Calculated properties

La₄AlSnO (lanthanum aluminum tin oxide) (space group Cmcm) / r²SCAN / formation energy -1.3 eV/atom